[PBE] Na2HgSn [F-43m, #216], (110)-oriented surface, 5.1 Å slab (remark: doubtful): mean density of states in a window of roughly ±0.2 eV centred on E_F = 0.168 states/eV per atom
[PBEsol] CoNiSi2 [Pmm2], (110) surface, 8.6 Å film: mean density of states in a window of roughly ±0.2 eV centred on E_F = 0.548 states/eV per atom, maximum atom-resolved spin moment = 0.000 μ_B
[PBEsol] Cu5Al [P2/m, #10]: mean density of states in a window of roughly ±0.2 eV centred on E_F = 0.316 states/eV per atom
[PBE+D3(BJ)] HgZnBiBr [P3m1]: mean density of states in a window of roughly ±0.2 eV centred on E_F = 0.197 states/eV per atom
[PBE+rVV10L] TiMo [Cmmm, #65], (100)-oriented surface, 4.8 Å slab: mean density of states in a window of roughly ±0.2 eV centred on E_F = 1.390 states/eV per atom
[PBEsol] TaW6 [Fmmm, #69]: mean density of states in a window of roughly ±0.2 eV centred on E_F = 0.387 states/eV per atom, Hill shear modulus = 142.4 GPa, E_VRH = 369.8 GPa, Poisson's ratio (Hill) = 0.298, longitudinal sound speed in the polycrystalline material = 5.089 km/s, isotropic aggregate V_S = 2.727 km/s
[PBEsol] TaVO4 [Cmmm, #65], (100)-oriented surface, 6.6 Å slab: mean density of states in a window of roughly ±0.2 eV centred on E_F = 0.311 states/eV per atom, spin polarization near the Fermi level = 42.40 %
[LDA] AgO4I [I41/a], (001) surface, 8.8 Å film (remark: doubtful): mean density of states in a window of roughly ±0.2 eV centred on E_F = 0.252 states/eV per atom